| Compound | Symmetry | Case | Theory | Result |
|---|---|---|---|---|
| Al1 Ge1 Ni1 | F$\bar{4}$3m, no. 216 | - | r²SCAN+rVV10 | density of states within about 0.2 eV of the Fermi level 0.328 states/eV per atom; mean Fermi velocity 9.238 10⁵ m/s |
| Ni2Si3 | P63/mmc | Pt substituting for Ni, 1 in 12 | OFR2 | density of states within about 0.4 eV of the Fermi level 0.275 states/eV per atom |